{"formula": "Mo2As2P", "sg": "#8", "xc": "HSE06", "remark": "doubtful: it includes the strain energy of another functional's geometry", "configurational energy relative to the ordered Imm2 structure containing 30% unlike pairs [meV per atom]": -26.79}